SnZnPAs [R3m] | r²SCAN+D3(BJ)-ATM (remark: doubtful: the gap is so narrow that the bands may be inverted) | electron effective mass: 0.06 electron masses
SnHfS4 [C2/c] | SOGGA | electron effective mass: 0.59 electron masses
CoSn2I6 [C2/m] | r²SCAN (remark: doubtful) | electron effective mass: 4.21 electron masses
PtK2O2 [Cmc2_1] | GGA-PBEsol (remark: doubtful) | electron effective mass: 1.79 electron masses
Al2InGaO6 [P-3m1] | HISS | electron effective mass: 0.34 electron masses
TiZnO3 [Cmc2_1] | HSE (remark: doubtful) | electron effective mass: 2.20 electron masses
CdPb3Se2Te2 [R3m] | r²SCAN (remark: doubtful) | electron effective mass: 0.17 electron masses
TlAlPAs [R3m] | MS2 | electron effective mass: 0.05 electron masses
In2SSe2 [Cc] | r²SCAN | electron effective mass: 0.18 electron masses
RbAg2Cl3 [Immm] | GGA-PBEsol | electron effective mass: 0.34 electron masses
NaPbCl3 [Pm] | r²SCAN | electron effective mass: 0.74 electron masses
NbCuNa2S4 [I-42m] | GGA-PBEsol (remark: doubtful) | electron effective mass: 0.85 electron masses
YScGa2N4 [P4mm] | DFT-LDA (remark: doubtful) | electron effective mass: 0.25 electron masses
BaGa2O4 [P6322] | DFT-LDA | electron effective mass: 0.36 electron masses
GaAlBAs3 [P3m1] | r²SCAN | electron effective mass: 0.12 electron masses
AgLi3Br3I [Cm] | r²SCAN | electron effective mass: 0.38 electron masses